Calculated properties

With r2SCAN+rVV10, we obtain for the removal of one surface atom as GeO(g) on Ge(111), with one Cl on each top Ge atom, after adsorbing 7.2 O per nm² (1.25 nm² cell) (remark: not checked against measurements; a rebuilt layer, which a real surface needn't reach; an upper bound) an energy cost of removal at the easiest site found, with any ligands abstracted from the surface of 3.97 eV.

With rev-vdW-DF2//r2SCAN+rVV10, we obtain for the removal of one surface atom as SiI4(g) on silicon (100) surface, initially bare with p(2×2) buckled dimers, with 13.5 × 10¹⁴ I atoms/cm² adsorbed (1.18 nm² slab cell) (remark: not checked against measurements; a rebuilt layer, which a real surface needn't reach; an upper bound) an energy cost of removal at the easiest site found, with any ligands abstracted from the surface of 0.25 eV.